Simulation summary

When rock-salt barium monosulfide in Fm-3m, cubic (ε_biax = +0.5% in the (001) plane) is calculated with PBEsol, the static dielectric constant is 14.7. In experiments on unstrained BaS (Fm-3m), the static permittivity is 11.3.

When the silver tungsten oxide AgWO3 in Pm-3m, cubic is calculated with r²SCAN+D3(BJ), the formation energy from the elements is -1.62 eV per atom.